## Imm2 Cu2SnTe3(010) on Pm-3m HoHg(110)
r²SCAN+rVV10 results
separation work: 1.46 J m-2
smallest cross-interface atomic separation: 2.87 Å
contact potential difference V_CPD: 0.593 eV

## SnF3(100) (Fm-3m)/SmSF(001) (P4/nmm)
r²SCAN+rVV10 results
separation work: 0.534 J m-2
smallest cross-interface atomic separation: 2.28 Å
interface dipole potential: 0.127 eV

## ZnWO4(010) (P2/c)/MgF2(100) (P42/mnm) stack
r²SCAN+rVV10 with HSE06 band edges results
valence band lineup (ZnWO4 measured from MgF2): 2.84 eV
conduction band lineup (ZnWO4 measured from MgF2): -2.45 eV

## monolayer SnS2/W(100)
r²SCAN+rVV10 with HSE06 band edges results
remark: the sheet didn't stay whole; this method failed a lab check: a barrier's change between two contacts, against spectra
electron barrier height: 0.849 eV
hole barrier height: 1.61 eV

## Fm-3m Rh(100) on Ia-3 Sc2O3(100), fit 2
r²SCAN+rVV10 results
smallest cross-interface atomic separation: 2.01 Å
interface dipole potential: 0.483 eV

## KCuO2(110) (Cmcm)/MoS2(0001) (P63/mmc) stack
r²SCAN+rVV10 with HSE06 band edges results
valence band lineup (KCuO2 measured from MoS2): -0.409 eV
conduction band lineup (KCuO2 measured from MoS2): 1.09 eV

## Sc3MgN in Pm-3m
DFT-r2SCAN results
shear modulus μ: 63 GPa
Young's modulus: 155 GPa

## K2SO4(100) (Pnma)/ZnGa2O4(111) (Fd-3m) stack
r²SCAN+rVV10 with HSE06 band edges results
valence band lineup (K2SO4 measured from ZnGa2O4): -1.41 eV
conduction band lineup (K2SO4 measured from ZnGa2O4): 1.75 eV

## BaTiO3(100) (P4mm)/BaWO4(001) (I41/a)
r²SCAN+rVV10 results
separation work: 1.10 J m-2
smallest cross-interface atomic separation: 2.18 Å

## Fm-3m BaO(100) on Fd-3m Si(100)
r²SCAN+rVV10 results
smallest cross-interface atomic separation: 1.76 Å
interface dipole potential: -4.10 eV

## I4/mcm W5Si3(101) on Fm-3m Al(111), fit 3
r²SCAN+rVV10 results
separation work: 3.13 J m-2
smallest cross-interface atomic separation: 2.59 Å
contact potential difference V_CPD: 0.513 eV

## Cmc21 Ag2GeS3(100) on P42/nmc HfO2(101)
r²SCAN+rVV10 with HSE06 band edges results
valence band lineup (Ag2GeS3 measured from HfO2): 1.89 eV
conduction band lineup (Ag2GeS3 measured from HfO2): -2.79 eV

## BeO(11-20) (P63mc)/GeO2(100) (P42/mnm), coincidence cell 2
r²SCAN+rVV10 results
separation work: 0.245 J m-2
smallest cross-interface atomic separation: 2.71 Å
interface dipole potential: 0.0628 eV

## Cd/In2AsP(110) contact
DFT-r2SCAN results
interfacial energy: 0.449 J m-2

## GeTe(11-20) (R3m)/HgCdO2(010) (C2/m) stack
r²SCAN+rVV10 with HSE06 band edges results
valence band lineup (GeTe measured from HgCdO2): 1.96 eV
conduction band lineup (GeTe measured from HgCdO2): 0.818 eV

## LuRh2(100) (Fd-3m)/TiAl3(112) (I4/mmm)
r²SCAN+rVV10 results
separation work: 3.86 J m-2
smallest cross-interface atomic separation: 2.38 Å
contact potential difference V_CPD: 0.212 eV